Calculated properties

triclinic RuBi₆O₁₂ (P-1, #2); r2SCAN meta-GGA; G-modulus: 24.7 GPa; modulus of elasticity: 67.2 GPa; transverse contraction ratio: 0.36; mass density: 9.02 g/cm^3; bulk modulus B: 79.1 GPa; universal anisotropy factor AU: 5.6
cubic IrMg₂Ca₆ (Fm-3m, #225); r2SCAN meta-GGA; G-modulus: 11.9 GPa; modulus of elasticity: 30.4 GPa; transverse contraction ratio: 0.28; mass density: 2.52 g/cm^3; bulk modulus B: 22.9 GPa; universal anisotropy factor AU: 0.47
orthorhombic AlGa₂AuSr (Imm2, #44); r2SCAN meta-GGA; G-modulus: 38.6 GPa; modulus of elasticity: 98.1 GPa; transverse contraction ratio: 0.27; mass density: 7.14 g/cm^3; bulk modulus B: 70.8 GPa; universal anisotropy factor AU: 0.31
C7H5O2Cl (P21); r2SCAN+rVV10; G-modulus: 5.4 GPa; modulus of elasticity: 14.3 GPa; transverse contraction ratio: 0.33; mass density: 1.69 g/cm^3; bulk modulus B: 13.2 GPa; universal anisotropy factor AU: 3.4
trigonal Fe₂YSr₃O₉ (P-3m1, #164); r2SCAN+U; G-modulus: 70.3 GPa; modulus of elasticity: 179 GPa; transverse contraction ratio: 0.28; mass density: 5.33 g/cm^3; bulk modulus B: 132 GPa; universal anisotropy factor AU: 0.15
hexagonal ScLuO₃ (P6₃cm, #185); r2SCAN meta-GGA; G-modulus: 76.9 GPa; modulus of elasticity: 200 GPa; transverse contraction ratio: 0.30; mass density: 6.89 g/cm^3; bulk modulus B: 168 GPa; universal anisotropy factor AU: 0.13
rhombohedral Ag₃LaSe₃ (R-3, #148); r2SCAN+rVV10; G-modulus: 19.8 GPa; modulus of elasticity: 52.3 GPa; transverse contraction ratio: 0.32; mass density: 6.75 g/cm^3; bulk modulus B: 48.0 GPa; universal anisotropy factor AU: 0.31
tetragonal Ru₄LaB₄ (P4₂/n, #86); r2SCAN meta-GGA; G-modulus: 105 GPa; modulus of elasticity: 273 GPa; transverse contraction ratio: 0.31; mass density: 8.54 g/cm^3; bulk modulus B: 234 GPa; universal anisotropy factor AU: 0.18
trigonal PtIrCa₆ (P-31c, #163); r2SCAN meta-GGA; G-modulus: 14.5 GPa; modulus of elasticity: 36.9 GPa; transverse contraction ratio: 0.27; mass density: 3.83 g/cm^3; bulk modulus B: 26.5 GPa; universal anisotropy factor AU: 0.10
tetragonal SnTl₂CdPo₄ (I-42m, #121); r2SCAN+rVV10; G-modulus: 13.7 GPa; modulus of elasticity: 34.9 GPa; transverse contraction ratio: 0.28; mass density: 8.93 g/cm^3; bulk modulus B: 25.9 GPa; universal anisotropy factor AU: 0.39
orthorhombic IrSnO₄ (Cmmm, #65); r2SCAN meta-GGA; G-modulus: 90.7 GPa; modulus of elasticity: 241 GPa; transverse contraction ratio: 0.33; mass density: 9.04 g/cm^3; bulk modulus B: 230 GPa; universal anisotropy factor AU: 2.9
Mg4Ag3In (P4/mmm); r2SCAN meta-GGA; G-modulus: 25.5 GPa; modulus of elasticity: 67.6 GPa; transverse contraction ratio: 0.32; mass density: 5.84 g/cm^3; bulk modulus B: 63.5 GPa; universal anisotropy factor AU: 5.7